Calculated properties

La4IrSeS2 in P2/m by r2SCAN+rVV10 => elastic constant (C46) 16.7 GPa
Y₅Ge₂B₈ in #127 by DFT (r2SCAN) => elastic constant (C11) 315 GPa, elastic constant (C12) 66.9 GPa, elastic constant (C13) 49.9 GPa, elastic constant (C33) 204 GPa, elastic constant (C44) 93.0 GPa, elastic constant (C66) 114 GPa
Ta₆VMo₅ in #71 by DFT (r2SCAN) => elastic constant (C44) 75.2 GPa, elastic constant (C55) 115 GPa, elastic constant (C66) 68.5 GPa
HfNb₂Al in #123 by DFT (r2SCAN) (remark: elastically unstable) => elastic constant (C11) 153 GPa, elastic constant (C12) 191 GPa, elastic constant (C13) 94.5 GPa, elastic constant (C33) 243 GPa, elastic constant (C44) 63.7 GPa, elastic constant (C66) 122 GPa
perovskite yttrium orthoferrite by r2SCAN+U => elastic constant (C11) 328 GPa, elastic constant (C12) 145 GPa, elastic constant (C13) 145 GPa, elastic constant (C22) 282 GPa, elastic constant (C23) 127 GPa, elastic constant (C33) 306 GPa
SmPdSi in #62 by DFT (r2SCAN) => elastic constant (C11) 151 GPa, elastic constant (C12) 64.1 GPa, elastic constant (C13) 75.6 GPa, elastic constant (C22) 201 GPa, elastic constant (C23) 96.2 GPa, elastic constant (C33) 161 GPa
LaMg₂Al in #63 by DFT (r2SCAN) => elastic constant (C44) 28.6 GPa, elastic constant (C55) 55.4 GPa, elastic constant (C66) 33.3 GPa
Sr₂Cu₃O₄Br₂ in #139 by DFT (r2SCAN) => elastic constant (C11) 200 GPa, elastic constant (C12) 83.2 GPa, elastic constant (C13) 27.2 GPa, elastic constant (C33) 48.0 GPa, elastic constant (C44) 16.2 GPa, elastic constant (C66) 44.6 GPa
Mg₄B₆O₁₃ in #217 by DFT (r2SCAN) => elastic constant (C11) 300 GPa, elastic constant (C12) 124 GPa, elastic constant (C44) 96.1 GPa
MnRu5Al6 in Cmmm by DFT (r2SCAN) => elastic constant (C11) 368 GPa, elastic constant (C12) 93.1 GPa, elastic constant (C13) 130 GPa, elastic constant (C22) 360 GPa, elastic constant (C23) 127 GPa, elastic constant (C33) 324 GPa
Zr₃Ir₂Sn₃ in #189 by DFT (r2SCAN) => elastic constant (C11) 217 GPa, elastic constant (C12) 95.8 GPa, elastic constant (C13) 118 GPa, elastic constant (C33) 154 GPa, elastic constant (C44) 73.5 GPa
Al₄C₂SeS in #82 by DFT (r2SCAN) => elastic constant (C16) 0.2 GPa
Cu2ZrIn in P63/mmc by DFT (r2SCAN) => elastic constant (C11) 211 GPa, elastic constant (C12) 99.9 GPa, elastic constant (C13) 79.4 GPa, elastic constant (C33) 209 GPa, elastic constant (C44) 60.9 GPa
Nowotny phase Nb₅Si₃N by DFT (r2SCAN) => elastic constant (C11) 416 GPa, elastic constant (C12) 137 GPa, elastic constant (C13) 130 GPa, elastic constant (C33) 338 GPa, elastic constant (C44) 125 GPa
pyrophyllite dehydroxylate (Al₂Si₄O₁₁) by r2SCAN+rVV10 => elastic constant (C11) 195 GPa, elastic constant (C12) 79.1 GPa, elastic constant (C13) 1.1 GPa, elastic constant (C22) 219 GPa, elastic constant (C23) 4.9 GPa, elastic constant (C33) 59.7 GPa
Tm-124 (Ba₂TmCu₄O₈) by DFT (r2SCAN) => elastic constant (C44) 18.0 GPa, elastic constant (C55) 86.3 GPa, elastic constant (C66) 58.0 GPa
HgCd3O4 in Pmn21 by DFT (r2SCAN) => elastic constant (C11) 135 GPa, elastic constant (C12) 113 GPa, elastic constant (C13) 89.6 GPa, elastic constant (C22) 134 GPa, elastic constant (C23) 89.7 GPa, elastic constant (C33) 85.4 GPa
Ti₂W₂C₃ in #12 by DFT (r2SCAN) => elastic constant (C11) 446 GPa, elastic constant (C12) 167 GPa, elastic constant (C13) 178 GPa, elastic constant (C22) 453 GPa, elastic constant (C23) 122 GPa, elastic constant (C33) 580 GPa
cobalt distannide in #225 by DFT (r2SCAN) => elastic constant (C11) 178 GPa, elastic constant (C12) 66.8 GPa, elastic constant (C44) 36.9 GPa
WCrCoIr in Pmmm by DFT (r2SCAN) => elastic constant (C44) 171 GPa, elastic constant (C55) 190 GPa, elastic constant (C66) 204 GPa
Ca₂RhAs₂ in #12 by DFT (r2SCAN) => elastic constant (C11) 90.7 GPa, elastic constant (C12) 60.4 GPa, elastic constant (C13) 27.1 GPa, elastic constant (C22) 145 GPa, elastic constant (C23) 33.3 GPa, elastic constant (C33) 104 GPa
Ti₂IrB₂ in #127 by DFT (r2SCAN) => elastic constant (C11) 577 GPa, elastic constant (C12) 101 GPa, elastic constant (C13) 149 GPa, elastic constant (C33) 411 GPa, elastic constant (C44) 197 GPa, elastic constant (C66) 206 GPa
La₂Ir₂Ga in #15 by DFT (r2SCAN) => elastic constant (C44) 24.8 GPa, elastic constant (C55) 26.6 GPa, elastic constant (C66) 25.0 GPa, elastic constant (C15) -6.9 GPa, elastic constant (C25) 7.5 GPa, elastic constant (C35) 1.7 GPa
BiPdSe in #198 by DFT (r2SCAN) => elastic constant (C11) 136 GPa, elastic constant (C12) 61.8 GPa, elastic constant (C44) 27.0 GPa
La₃Pt₂Sn₄ in #12 by DFT (r2SCAN) => elastic constant (C44) 34.2 GPa, elastic constant (C55) 35.2 GPa, elastic constant (C66) 24.4 GPa, elastic constant (C15) -26.6 GPa, elastic constant (C25) -19.4 GPa, elastic constant (C35) -15.8 GPa
AgP₃O₉ in #20 by DFT (r2SCAN) => elastic constant (C11) 96.3 GPa, elastic constant (C12) 58.3 GPa, elastic constant (C13) 19.1 GPa, elastic constant (C22) 116 GPa, elastic constant (C23) 19.2 GPa, elastic constant (C33) 134 GPa
ilmenite-type zinc metatitanate in #148 by DFT (r2SCAN) => elastic constant (C11) 349 GPa, elastic constant (C12) 176 GPa, elastic constant (C13) 114 GPa, elastic constant (C33) 272 GPa, elastic constant (C44) 41.6 GPa, elastic constant (C14) 21.2 GPa
LaMg₃Co in #11 by DFT (r2SCAN) => elastic constant (C11) 69.1 GPa, elastic constant (C12) 15.3 GPa, elastic constant (C13) 38.9 GPa, elastic constant (C22) 68.8 GPa, elastic constant (C23) 26.2 GPa, elastic constant (C33) 82.2 GPa
NaC2O3N2H3 in P21/m by DFT (r2SCAN) => elastic constant (C11) 58.6 GPa, elastic constant (C12) 9.5 GPa, elastic constant (C13) 36.1 GPa, elastic constant (C22) 31.6 GPa, elastic constant (C23) 12.4 GPa, elastic constant (C33) 155 GPa
WCo₂Ir in #63 by DFT (r2SCAN) => elastic constant (C11) 487 GPa, elastic constant (C12) 214 GPa, elastic constant (C13) 171 GPa, elastic constant (C22) 504 GPa, elastic constant (C23) 132 GPa, elastic constant (C33) 525 GPa
Pd₂Cu₃Zn₃ in #47 by DFT (r2SCAN) => elastic constant (C44) 76.6 GPa, elastic constant (C55) 81.1 GPa, elastic constant (C66) 72.0 GPa
Y2Cu2O5 in C2/m by DFT (r2SCAN) => elastic constant (C46) 24.8 GPa